Simulation summary

Cs3Pr2PmS6 [C2/m] by r2SCAN+rVV10 (remark: 4f levels left out) → energy above hull (E_hull) 3 meV/atom, volumetric mass density 4.53 g/cm³
NaY(PO4)F [C2/m], Cr on Y's site by r2SCAN with HSE06 band edges (remark: further charges may be stable) → photoluminescence linewidth at 300 K for recombination of a valence-band hole with the defect in charge state -1 0.80 eV
cubic antiperovskite Ca3GeO [Pm-3m], interstitial Ca, in the growth that favours it most by r2SCAN with HSE06 band edges (remark: further charges may be stable) → charge-state +2 formation energy (E_F at the VB maximum) 4.62 eV, charge-state +1 formation energy (E_F at the VB maximum) 4.68 eV
CaCu [P2₁/m], (101) facet, Cu-terminated, with 4 Ca beneath by r2SCAN → surface formation energy 0.59 J/m²
SrZnSi [P63/mmc], (0001) surface, ending in half a plane of Sr over ZnSi by r2SCAN → work function φ 1.73 eV
BaNbSbO6 [P-31c], W on Sb's site by DD-RSH-CAM (remark: further charges may be stable) → (0/1+) defect level above the top of the valence band 4.69 eV, (0/1+) defect level below the bottom of the conduction band 1.25 eV, (1−/0) defect level above the top of the valence band 5.68 eV, (1−/0) defect level below the bottom of the conduction band 0.26 eV
D0c Pt₃Al, (110) facet, terminated by half a layer of Pt, with Pt beneath by r2SCAN → displacement of surface platinum atoms away from the middle of the slab -0.28 Å
MgO, phosphorus hopping between interstitial positions, q=-1 by HSE06 (remark: this method missed its lab check) → 3D migration barrier 1.22 eV